{"formula": "hydroxylated (-111) face of monoclinic-phase HfO2 with singly coordinated OH at 2.3 nm⁻² and bridging OH at 2.3 nm⁻²", "case": "band of the O-H stretch of hydrogen-bonded OH bonded to two Hf (the higher in wavenumber of 2 such; one mode per cell) at the reacting site before the step (O)2HfCl2* + H2O → (O)2HfCl(OH)* + HCl (earlier: HfCl4 binds at O-H and loses Cl as HCl, then the grafted group loses Cl as HCl to another O-H), 1.3 nm² cell", "xc": "rev-vdW-DF2", "remark": "not checked against measurements", "IR intensity per cell from the dynamic dipole normal to the surface [km/mol]": 16}
{"formula": "low-density a-InGaZnO4 model with ρ = 5.24 g·cm⁻³", "case": "O atom (bonded to 3 In and 1 Zn; 2.54 Å from the defect) at an O vacancy holding two H (charge 0; as two H on metals; the missing O was bonded to 2 In and 2 Zn; nearest metals In at 1.9 Å, In at 2.2 Å, Zn at 2.3 Å, Zn at 2.3 Å and Ga at 3.4 Å)", "xc": "HSE06 on r2SCAN geometries", "remark": "such values missed their lab check; a learned potential made the glass", "C_Q (e²qQ/h) of ¹⁷O [MHz]": 1.87}
{"formula": "reactant complex (RC) for the abstraction MoCl4(g) + SiH3(g) → MoCl3(g) + SiH3Cl(g)", "case": "quartet", "xc": "ωB97X-D3(BJ)", "entropy change from the isolated reactants at 298 K and 1 bar [J/(mol K)]": -148.3, "d(Mo–Si) of the additional bond between the reactants [Å]": 2.72, "order of the additional molybdenum-silicon bond between the two reacting species from Mayer analysis": 0.47, "Hirshfeld charge of the first reactant fragment [e]": -0.08, "net spin population on the first reactant fragment": 2.54}
{"formula": "diamond (C)", "case": "Hg_C defect, net spin 2 μB at charge 0 and 1 μB at charge -1", "xc": "HISS", "remark": "the spin is unsure; such values missed their lab check", "emission linewidth at 0 K for electron capture by the 0 charge state [eV]": 0.17, "photoluminescence linewidth at 0 K for recombination of a valence-band hole with the defect in charge state -1 [eV]": 0.17}
{"formula": "HfZrO4", "sg": "Pc", "case": "Au on Hf's site, an ordered alloy, in its lowest form at each charge", "xc": "r2SCAN meta-GGA", "remark": "not checked against measurements", "lowest diagonal component of the elastic dipole tensor in its principal axes, for charge state +1 and a Fermi level at the valence band edge (positive if it swells the crystal) [eV]": -3.2, "middle of the three eigenvalues of the elastic dipole P, charge state q = +1, Fermi level pinned at the VBM, P > 0 for expansion [eV]": 4.4, "P_1 in the +1 charge state for E_F = E_v (elastic dipole principal values ordered P_1 ≥ P_2 ≥ P_3, positive for dilatation of the crystal) [eV]": 10.3}
{"formula": "Si", "sg": "Fd-3m", "case": "cleavage through a sheet of interstitial H in the (111) plane, 7.8 H per nm² or 1 per primitive cell of the plane, neutral cell, cut between atomic planes 2.36 Å apart, with H on the relaxed surface after cleaving", "xc": "r2SCAN meta-GGA", "Bader charge on H [e]": -0.63, "minimum H-Si distance [Å]": 1.493, "H height above the topmost host atom [Å]": 1.49, "local magnetic moment on H [μB]": 0.00}
{"formula": "CH3C(CH2)CH3(ads) → CH3C(CH2)CH2(ads) + H(ads) on the Ru(0001) surface", "xc": "harmonic transition-state theory on rev-vdW-DF2", "remark": "this method missed its lab check on barriers", "log10 k_f(200 °C) in s⁻¹": 8.5, "log10 k_f(300 °C) in s⁻¹": 9.3, "log10 k_f(400 °C) in s⁻¹": 9.9, "lg(k_rev/s⁻¹) at 300 °C, site-normalised, unit coverages": 4.1, "reactive sticking coefficient at 300 °C (log10)": 0.0}
{"formula": "anatase TiO2 co-doped with 1 Ba on Ti and 2 F on O sites per 16 formula units", "case": "lowest arrangement found, stress-free", "xc": "HSE06 on r2SCAN+rVV10 geometries", "remark": "the same calculation in r2SCAN+rVV10 missed its lab check; the rutile cell is partly reconstructed; the rutile cell can't hold a distortion that may lower it; these methods wrongly put other TiO2 phases below rutile", "energy relative to rutile [meV per formula unit]": -209.2}
{"formula": "ZnO", "case": "Al_Zn–Vac_Zn pair, charge 0, spin 1/2, about C1 symmetry, nucleus: Zn with 4 O at 1.93 to 2.01 Å, 2.01 Å from the atom with the most spin", "xc": "PBEsol on HSE06 geometries", "remark": "the isotropic part lacks core polarization", "isotropic hyperfine coupling constant of ⁶⁷Zn [MHz]": -12.8, "b(⁶⁷Zn) (hyperfine convention A∥ = a + 2b) [MHz]": 2.49}
{"formula": "(110) NiF2", "case": "reaction Ni(hfac)* + F* → Ni vacancy + NiF(hfac)(g) at a top Ni atom (originally bonded to 5 F), 1.20 nm² cell", "xc": "r2SCAN+rVV10", "remark": "not checked against measurements", "energy to desorb the etch product [eV]": 5.83}
{"formula": "clean (111) facet of Cu", "case": "reaction HfCl4 → HfCl3* + Cl* at a full inhibitor layer of (dimethylamino)dimethyl(octyl)silane (bound by SiMe2(nOct)(NMe2) → SiC12H28N* + ½ H2; 1.3 per nm²), 1.48 nm² cell", "xc": "rev-vdW-DF2//r2SCAN+rVV10", "remark": "not checked against measurements; the inhibitors move aside, over an unknown barrier", "reaction energy from the separated reactants to the adsorbed products [eV]": -0.46}
{"formula": "α-cristobalite SiO2(101) surface with 4.9 single silanol groups per nm²", "case": "Si atom (in C6H18N3Si; bonded to 3 N, and to O of the surface) of the adsorbed product of the step O-H* + SiH(NMe2)3 → O-Si(NMe2)3* + H2, coverage 0.61 per nm²", "xc": "HSE06 ΔSCF on r2SCAN+rVV10 geometries", "remark": "not checked against measurements; the product may have lower forms", "core-level Si 2p3/2 binding-energy shift (relative to Si bonded to H and 3 N in gaseous SiH(NMe2)3) [eV]": 0.88}